Calculated properties

1. tungsten carbide (P-6m2), Ar trapped at a vacancy of W, Ar adjacent to 6 C and 7 W: RPBE on rescaled r2SCAN geometries (remark: not checked against measurements; the small cell strains the interstitial, raising its energy) binding energy of interstitial Ar to the vacancy (positive if they attract, without zero-point energy) 8.77 eV, binding energy of interstitial Ar to the vacancy (positive if they attract, with zero-point energy from r2SCAN) 8.79 eV
2. TiAlN2 (I41/amd), Ar trapped at a vacancy of Ti, Ar with 6 N, 7 Ti and 5 Al nearest neighbours, one Al moved onto an Ti site (Al_Ti antisite): RPBE on rescaled r2SCAN geometries (remark: not checked against measurements; the small cell strains the interstitial, raising its energy; the lone vacancy reconstructs, with one Al atom moved from its own site to a site of Ti) binding energy of interstitial Ar to the vacancy (positive if they attract, without zero-point energy) 4.83 eV, binding energy of interstitial Ar to the vacancy (positive if they attract, with zero-point energy from r2SCAN) 4.83 eV